Computed values

We ran HISS on the (11-20) surface plane of Li2Nb2SSe3 (space group P3m1) (5.2 Å thick film) (remark: doubtful: it includes the strain energy of another functional's geometry) and found that its γ_surf is 1.06 J m-2.
When a neutral bismuth vacancy defect (site 1 of 2) in Bi5PtSr8 (space group I-4) (relative to the pure elements, supercell of 28 atoms) is calculated with r2SCAN+SOC (remark: doubtful: it includes the strain energy of another functional's geometry), the energy of formation is 1.87 eV.
We ran r2SCAN+SOC on Au8In15Mg (space group F-43m) (remark: doubtful) and found that its near-Fermi-level density of states (DOS, window half-width ≈ 0.4 eV) is 0.292 states/eV per atom.
We ran r2SCAN on the (10-11) surface plane of Mo4Ti (space group R-3m) (11.0 Å thick film) and found that its γ_surf is 3.41 J m-2.
When the (100) surface of CdZn2S3 (space group Imm2) (3.9 Å film) is calculated with HISS, the electron affinity is 3.05 eV.
We ran PBEsol on a (100) slab of BaCoMnP2 (~8 Å thick, outermost Mn replaced by Ni) and found that its magnetic moment is 0.11 μB per atom.
When arsenic at the nitrogen position in Ba4FN2 (space group R-3m) (1 out of 8) is calculated with SevenNet-0 (machine-learned potential), the substitution energy is -0.33 eV.
We ran MACE-MPA-0 (machine-learned potential) on Mo5Nb6Ru (space group Immm) and found that its lowest optical phonon frequency at Γ (imaginary shown as negative) is 132.1 cm^-1.
When the neutral copper interstitial in LaO6Sc3 (space group R3) (relative to the pure elements, supercell of 40 atoms) is calculated with r2SCAN, the energy of formation is 4.53 eV.
We ran r2SCAN+D4 on neutral interstitial selenium in CdNa2Se4Si (space group I-42m) (relative to the pure elements, supercell of 32 atoms) and found that its energy of formation is 1.42 eV.
When TaMnFeSn (space group F-43m) is calculated with PET-OMat-S (machine-learned potential) (remark: without LO-TO splitting), the maximum zone-center phonon frequency (no LO-TO splitting) is 268 cm^-1.
We ran r2SCAN on Cu2NiSn (space group P4/nmm) and found that its lattice parameter a is 3.885 Å, its c lattice constant is 7.144 Å, its mass density is 9.377 g/cc, its mean nearest-neighbor separation is 2.607 Å and its average distance from Sn to its 12 nearest neighbors is 2.676 Å.
When lanthanum at the niobium position in δ′-niobium(III) nitride (space group P63/mmc) (1 out of 18) is calculated with HSE06, the near-Fermi-level density of states (DOS, window half-width ≈ 0.4 eV) is 0.213 states/eV per atom.
We ran WC on a neutral arsenic vacancy defect (8-fold site) in As3RbZn4 (space group P4/mmm) (relative to the pure elements, supercell of 32 atoms) (remark: doubtful: it includes the strain energy of another functional's geometry) and found that its energy of formation is 1.98 eV.
We ran r2SCAN on a (11-20) slab of CY3 (thickness: approx. 7 Å) and found that its WF is 2.84 eV.
We ran HSE06 on iron at the tin position in O8SiSn6 (space group I-4m2) (1 out of 12) and found that its lattice parameter a is 7.341 Å, its c lattice constant is 10.15 Å, its average distance from the impurity site to the 2 nearest atoms is 1.902 Å and its change in average atomic volume is -2.176 %.
When lithium at the zinc position in Al3Nb2Zn (space group P63/mmc) (1 out of 6) is calculated with MS1 (remark: doubtful: it includes the strain energy of another functional's geometry), the substitution energy is 0.15 eV.
When AlNiP (space group F-43m) is calculated with MACE-MPA-0 (machine-learned potential), the polycrystalline longitudinal sound velocity is 5.991 km s⁻¹, the shear sound speed (polycrystalline) is 2.353 km s⁻¹ and the Debye temperature ΘD from the average sound velocity is 331.4 K.
When PdPt (space group P-6m2) is calculated with rev-vdW-DF2, the near-Fermi-level density of states (DOS, window half-width ≈ 0.4 eV) is 1.746 states/eV per atom.
We ran r2SCAN on indium at the aluminum position (next to 3 Ag, 6 Al and 3 Cu) in Ag2Al4Cu (space group R3m) (1 out of 16) and found that its substitution energy is 0.54 eV.
We ran PBEsol on FeMn6Pt (space group P4/mmm) (remark: doubtful) and found that its lattice parameter a is 3.580 Å and its c lattice constant is 7.065 Å.
We ran PBEsol on the (10-11) surface plane of Ir4Ni (space group R-3m) (9.3 Å thick film) and found that its WF is 5.30 eV.
We ran MACE-MPA-0 (machine-learned potential) on silicon at the antimony position (10-fold site) in AuKRbSb (space group Amm2) (1 out of 8) and found that its substitution energy is 1.61 eV.
We ran LDA on the (010) surface plane of TiZn6Zr5 (space group Cmmm) (13.8 Å thick film) and found that its WF is 4.19 eV.
When the (110) surface of MgLaZnIn (space group F-43m) (5.1 Å film) is calculated with MACE-MPA-0 (machine-learned potential), the γ_surf is 0.65 J m-2.
When a neutral sulfur vacancy defect in marcasite ferrous disulfide (in the iron-rich limit, using a cell of 24 atoms) is calculated with SCAN (remark: doubtful: it includes the strain energy of another functional's geometry), the energy of formation is 2.30 eV.
We ran rSCAN on AlBi4InSr2 (space group Pmma) and found that its near-Fermi-level density of states (DOS, window half-width ≈ 0.4 eV) is 0.433 states/eV per atom.
When Ge2NiYZn (space group I-4m2) is calculated with BEEF-vdW (remark: doubtful: it includes the strain energy of another functional's geometry), the E_form is -0.51 eV/atom.
When Heusler AlCu2Ti is calculated with PBEsol, the spectral reflectance at 589 nm is 40.57 %, the refractive index n (λ = 589 nm) is 2.879, the extinction coefficient at 589 nm is 2.081, the refractive index n (λ = 193 nm) is 1.194 and the extinction coefficient at 193 nm is 2.426.
When the (11-20) surface plane of Ag2AsBa2Sb (space group P-6m2) (9.4 Å thick film) is calculated with LDA (remark: doubtful: it includes the strain energy of another functional's geometry), the γ_surf is 0.80 J m-2.
When As substituting for Si (next to 2 C) in Si4C (space group I41/amd) (1 in 40) is calculated with LDA (remark: doubtful: it includes the strain energy of another functional's geometry), the substitution energy is 0.75 eV.
When bromine at the chlorine position in CaClO2Y (space group C2/m) (1 out of 6) is calculated with HSE06, the lattice parameter a is 12.12 Å, the lattice parameter b is 3.982 Å, the c lattice constant is 8.014 Å, the mean shortest interatomic distance from the doping site is 2.861 Å and the change in average atomic volume is 0.839 %.